DFT results

Formula & System & Theory & Remark & Result \\
\hline
reaction [Ga(H$_2$O)$_6$]³⁺ + C$_2$H$_6$O$_7$P$_2$²⁻ ⇌ [Ga(C$_2$H$_6$O$_7$P$_2$)(H$_2$O)$_4$]⁺ + 2 H$_2$O in aqueous solution & ligand, in any protonation state: 1-hydroxyethane-1,1-diphosphonate & ωB97M-V/SMD//B3LYP-D4 with 12 explicit outer waters & this method missed its lab check; the method's mean absolute error on like measurements is 1.8 log units & log K for binding at 25 °C 7.7; standard Gibbs free energy of reaction at 25 °C -43.9 kJ mol⁻¹ \\
the aqueous equilibrium [Ru(H2O)6]³⁺ + HO2⁻ ⇌ [Ru(HO2)(H2O)5]²⁺ + H2O & ligand, in any protonation state: peroxide & ωB97M-V/SMD//B3LYP-D4 with no outer waters & this method missed its lab check; the method's mean absolute error on like measurements is 8.1 log units & log K for binding at 25 °C 29.2; standard Gibbs free energy of reaction at 25 °C -166.7 kJ mol⁻¹ \\
[Ru(H$_2$O)$_6$]^3+ + C$_6$H$_5$O^- <=> [Ru(C$_6$H$_5$O)(H$_2$O)$_5$]^2+ + H$_2$O (aqueous) & ligand, in any protonation state: phenolate & ωB97M-V/C-PCM//B3LYP-D4 with no outer waters & the same calculation in ωB97M-V/SMD missed its lab check & log K for binding at 25 °C 32.0 \\
the aqueous equilibrium [Zn(H2O)6]²⁺ + NO2⁻ ⇌ [Zn(NO2)(H2O)4]⁺ + 2 H2O & ligand, in any protonation state: nitrite & ωB97M-V/SMD//B3LYP-D4 with 12 explicit outer waters & this method missed its lab check; the method's mean absolute error on like measurements is 1.8 log units & log K for binding at 25 °C 3.9; standard Gibbs free energy of reaction at 25 °C -22.2 kJ mol⁻¹ \\
reaction of [Mn(H$_2$O)$_6$]²⁺ with C$_3$H$_4$N$_2$ in water to give [Mn(C$_3$H$_4$N$_2$)(H$_2$O)$_5$]²⁺ and H$_2$O & ligand, in any protonation state: imidazole & ωB97M-V/SMD//B3LYP-D4 with no outer waters & this method missed its lab check; the method's mean absolute error on like measurements is 8.1 log units & log K for binding at 25 °C 1.9; standard Gibbs free energy of reaction at 25 °C -10.9 kJ mol⁻¹ \\
formation of [Cu(HO$_2$)(H$_2$O)$_4$]⁺ from [Cu(H$_2$O)$_6$]²⁺ and HO$_2$⁻ with release of 2 H$_2$O in aqueous solution & ligand, in any protonation state: peroxide & r2SCAN-D4/SMD//B3LYP-D4 with no outer waters & the same calculation in ωB97M-V/SMD missed its lab check; the method's mean absolute error on like measurements is 8.8 log units & log K for binding at 25 °C 20.6 \\
conversion of aqueous [Sn(H$_2$O)$_5$]²⁺ to [Sn(NH$_3$)(H$_2$O)$_5$]²⁺ by uptake of one NH$_3$ & - & PBE0-D3(BJ)/SMD//B3LYP-D4 with 12 explicit outer waters & the same calculation in ωB97M-V/SMD missed its lab check; the method's mean absolute error on like measurements is 2.2 log units & log K for binding at 25 °C -0.9 \\
complexation equilibrium Ag(NH$_3$)(H$_2$O)⁺ + NH$_3$ = Ag(NH$_3$)$_2$⁺ + H$_2$O in aqueous medium & - & PBE0-D3(BJ)/SMD//B3LYP-D4 with 12 explicit outer waters & the same calculation in ωB97M-V/SMD missed its lab check; the method's mean absolute error on like measurements is 2.2 log units & log K for binding at 25 °C 3.0 \\
the aqueous equilibrium [Au(H2O)2]⁺ + CH4N2S ⇌ [Au(CH4N2S)(H2O)]⁺ + H2O & ligand, in any protonation state: thiourea & ωB97M-V/C-PCM//B3LYP-D4 with no outer waters & the same calculation in ωB97M-V/SMD missed its lab check & log K for binding at 25 °C 18.1 \\
reaction of [Cu(H$_2$O)$_4$]⁺ with I⁻ in water to give dissolved [CuI(H$_2$O)$_3$] and H$_2$O & - & ωB97M-V/SMD//B3LYP-D4 with no outer waters & this method missed its lab check; the method's mean absolute error on like measurements is 8.1 log units & log K for binding at 25 °C 9.2; standard Gibbs free energy of reaction at 25 °C -52.5 kJ mol⁻¹ \\
the aqueous equilibrium [GaCl5]²⁻ + Cl⁻ ⇌ [GaCl6]³⁻ & - & r2SCAN-D4/SMD//B3LYP-D4 with 12 explicit outer waters & the same calculation in ωB97M-V/SMD missed its lab check; the method's mean absolute error on like measurements is 1.9 log units; a species often fell apart among outer waters & log K for binding at 25 °C -9.6 \\
the aqueous equilibrium [In(H2O)6]³⁺ + C8H4O4²⁻ ⇌ [In(C8H5O4)(OH)(H2O)4]⁺ + H2O & ligand, in any protonation state: phthalate & PBE0-D3(BJ)/SMD//B3LYP-D4 with 12 explicit outer waters & the same calculation in ωB97M-V/SMD missed its lab check; the method's mean absolute error on like measurements is 2.2 log units & log K for binding at 25 °C 7.4 \\
the aqueous equilibrium [Ru(NH2OH)2(H2O)4]³⁺ + NH2OH ⇌ [Ru(NH2OH)3(H2O)3]³⁺ + H2O & ligand, in any protonation state: hydroxylamine & PBE0-D3(BJ)/SMD//B3LYP-D4 with 12 explicit outer waters & the same calculation in ωB97M-V/SMD missed its lab check; the method's mean absolute error on like measurements is 2.2 log units & log K for binding at 25 °C 6.8 \\
ligand substitution [Ga(H$_2$O)$_6$]³⁺ + C$_5$HF$_6$O$_2$⁻ → [Ga(C$_5$HF$_6$O$_2$)(H$_2$O)$_4$]²⁺ + 2 H$_2$O in water & ligand, in any protonation state: hexafluoroacetylacetonate & ωB97M-V/SMD//B3LYP-D4 with no outer waters & this method missed its lab check; the method's mean absolute error on like measurements is 8.1 log units & log K for binding at 25 °C 9.8; standard Gibbs free energy of reaction at 25 °C -56.0 kJ mol⁻¹ \\
reaction of [Ni(C$_3$H$_4$N$_2$)(H$_2$O)$_5$]²⁺ with C$_3$H$_4$N$_2$ in water to give [Ni(C$_3$H$_4$N$_2$)$_2$(H$_2$O)$_4$]²⁺ and H$_2$O & ligand, in any protonation state: pyrazole & PBE0-D3(BJ)/SMD//B3LYP-D4 with no outer waters & the same calculation in ωB97M-V/SMD missed its lab check; the method's mean absolute error on like measurements is 8.8 log units & log K for binding at 25 °C 2.6 \\
formation of [Hg(C$_2$H$_5$NO$_2$)(OH)]⁺ from [Hg(H$_2$O)$_6$]²⁺ and C$_2$H$_4$NO$_2$⁻ with release of 5 H$_2$O in aqueous solution & ligand, in any protonation state: glycinate & ωB97M-V/C-PCM//B3LYP-D4 with no outer waters & the same calculation in ωB97M-V/SMD missed its lab check & log K for binding at 25 °C 21.2 \\